Simulation summary

Formula, Space group, System, Functional, Remark, Result
monoclinic nitrogen tetroxide, -, -, rev-vdW-DF2, -, calculated E_gap 2.62 eV
Cr2SrO4, Pnma, -, r2SCAN+U, -, maximum local magnetic moment 2.46 μB; saturation magnetisation μ_0M_s 0.00 T; energetic preference for ferromagnetism over the lowest-lying alternative ordering -6 meV per magnetic atom
V9Cr3Cu3Ga4SiC4, R3, -, r²SCAN, -, bulk modulus B 189 GPa
ZnBa2TeO6, Fm-3m, (111) face, r2SCAN+rVV10, may be polar, surface energy per unit area 1.71 J/m^2
BiPt2RbFr3Sb3, Pm, -, r2SCAN+rVV10, -, shear modulus 8 GPa; tensile modulus 21 GPa
NbGe6, C2, -, r²SCAN, -, E_f -0.01 eV atom⁻¹
Ba3Li16Te11, R-3m, -, r2SCAN+rVV10, -, calculated E_gap 1.90 eV
calcite-type AlBO3, R-3c, compare: mixture, RPBE, -, bandgap computed using the RPBE functional 5.86 eV